Computed values

Task: estimate the HSE06 on r²SCAN geometries result for a Zn atom (bonded to 4 O; 3.58 Å from the defect) at interstitial H (charge -1; as a hydroxyl; nearest metals Ga at 2.3 Å, In at 2.7 Å, In at 2.7 Å, Zn at 3.1 Å and In at 3.2 Å) in amorphous In-Ga-Zn oxide (In:Ga:Zn = 3:1:2) (remark: such values missed their lab check; a learned potential made the glass; metals trap two of the electrons, and in HSE06 such forms are almost never as stable as charge +1; includes a lasting rearrangement of the glass).
Answer: quadrupole coupling C_Q of ⁶⁷Zn -31.6 MHz

Q: What does r²SCAN give for polar orthorhombic (Pca21) HfO2 with Ca on 3.12% of the cation sites and compensating vacancies on 1.56% of the O sites ((001) film, +2% biaxial strain, Hf31CaO63 SQS cell, single domain, axis 1 = long axis, axis 3 ∥ P (fluorite reference)) (remark: not checked against measurements)?
A: The elastic constant C44 is 84 GPa, the elastic constant C55 is 57 GPa and the elastic constant C66 is 99 GPa.

Q: What does rev-vdW-DF2 give for the reaction RuO(hfac)* → Ru(hfac)* + O* on Ru(0001) (hfac: hexafluoroacetylacetonate)?
A: The Ru-O distance in the transition state (breaking bond) is 2.98 Å, the magnitude of the transition state's imaginary frequency (rigid slab) is 55 cm-1, the net Bader charge on the adsorbate in the transition state is -1.82 e and the zero-point correction to the forward barrier is -0.02 eV.

Q: What does optB88-vdW//rev-vdW-DF2 give for the reaction Mo(acac)3(g) + 4 chd(g) → Mo(s) + 7/2 cyclo[CH2CH2CH2CH2CHCH](g) + 3 CH3CCC(CH3)O(g) + 3 CO(g) (acac: acetylacetonate, chd: 1,3-cyclohexadiene) (remark: this method missed its lab check, putting depositions too far uphill)?
A: The electronic reaction energy is 7.29 eV, the reaction free energy with each gas at 1 bar (200 °C) is 2.94 eV, the reaction free energy with each gas at 1 bar (300 °C) is 2.10 eV and the reaction free energy with each gas at 1 bar (400 °C) is 1.26 eV.

Q: What does scalar-relativistic r²SCAN give for a free pair of neutral scandium and iron atoms (lowest-energy state found, with respect to the isolated atoms) (remark: not checked against measurements)?
A: The interaction energy (0.5 Å apart) is 1022.3 eV, the interaction energy (0.6 Å apart) is 529.1 eV, the interaction energy (0.7 Å apart) is 280.8 eV, the interaction energy (0.8 Å apart) is 155.7 eV, the interaction energy (0.9 Å apart) is 89.20 eV and the interaction energy (1 Å apart) is 51.45 eV.

Q: What does DD-RSH-CAM give for a substitutional Si impurity at the B site in c-BN (remark: a further charge may be stable; this method missed its lab check)?
A: The highest stable charge is 1 e and the lowest stable charge is -1 e.

Q: What does transition-state theory on optB88-vdW//r²SCAN+rVV10 give for the reaction O-[C3H9Si]* + TaCl5 → O-TaCl4* + [C3H9Si]Cl at a full inhibitor layer of (dimethylamino)trimethylsilane (bound by SiMe3(NMe2) + H* → SiC3H9* + C2H7N; 2.8 per nm²) on amorphous SiO2 with 4.1 OH per nm² (1.45 nm² cell, gas at 10 Pa) (remark: not checked against measurements; an unconfirmed saddle; one patch of a glass that a learned potential made; the slab has a lower form; with estimated vibrations)?
A: The log10 of the net rate per site in s⁻¹, ignoring competing reactions (250 °C) is -7.4, the log10 of the net rate per site in s⁻¹, ignoring competing reactions (400 °C) is -5.5 and the log10 of the net rate per site in s⁻¹, ignoring competing reactions (550 °C) is -4.2.

Q: What does PBEsol on HSE06 geometries give for an In vacancy in bixbyite In2O3 in Ia-3 (charge -2, spin 1/2, on the In site with 6 O at a mean 2.19 Å, about C1 symmetry, nucleus: O with 4 In at 2.17 to 2.26 Å, 2.73 Å from the atom with the most spin) (remark: this charge is never the stable one)?
A: The isotropic ¹⁷O hyperfine coupling a is -0.23 MHz, the axial ¹⁷O hyperfine coupling b (A∥ = a + 2b) is -9.58 MHz, the quadrupole coupling eQVzz/h of ¹⁷O is 1.68 MHz and the net spin on the atom (in its Voronoi cell) is 0.057 electrons.

Task: estimate the HSE06 + transition-state theory with r²SCAN prefactors result for hydrogen interstitial in low-density a-InGaZnO4 with a density of 4.75 g cm⁻³ (mean across sites) (remark: a learned potential made the glass; not checked against measurements; in r2SCAN it would probably ionise first at some sites).
Answer: log10 of the lowest-barrier hop's rate per second (charge -1, H moves among the metals, at 100 °C) 3.6, log10 of the lowest-barrier hop's rate per second (charge -1, H moves among the metals, at 250 °C) 6.3 and log10 of the lowest-barrier hop's rate per second (charge -1, H moves among the metals, at 400 °C) 7.8

Task: estimate the r²SCAN+rVV10 result for tricarbonyl(trimethylenemethane)ruthenium adsorbed on a full inhibitor layer of trichloro(propyl)silane (bound by Si(nPr)Cl3 → SiC3H7Cl2* + Cl*; 2.0 per nm²), less one molecule per cell, on clean Cu(111) surface (1.48 nm² supercell) (remark: not checked against measurements).
Answer: molecular adsorption energy (negative if bound) -1.22 eV

Q: What does r²SCAN give for a Ga atom (bonded to 5 O at 1.86 to 2.09 Å) in amorphous In-Ga-Zn-O (In:Ga:Zn = 1:2:1) (non-defective cell, melt-quench realization 1) (remark: such values missed their lab check; a learned potential made the glass)?
A: The quadrupole coupling C_Q of ⁷¹Ga is 23.3 MHz and the field-gradient asymmetry η is 0.59.

Task: estimate the PBE0-D3(BJ)//ωB97X-D3(BJ) result for gaseous Zn(SH)2 (name: bis(sulfanyl)zinc) (remark: not checked against measurements).
Answer: vertical ionization energy 9.51 eV, adiabatic ionization energy 9.35 eV, adiabatic electron affinity 0.70 eV and anion vertical detachment energy 1.78 eV